First-principles data

PBEsol on r2SCAN+rVV10 geometries gives a free-standing (-111) slab of monoclinic (P21/c) HfO2 with 6 cation layers (Nd-doped at the slab center, 2 Nd on Hf sites and 1 oxygen vacancy per 44 Å², unpassivated) (remark: not checked against measurements) a solution energy (taking up hexagonal Nd2O3 and giving off monoclinic HfO2) of 0.898 eV per Nd and a magnitude of the doping-induced change in the vacuum-level step of 0.39 eV.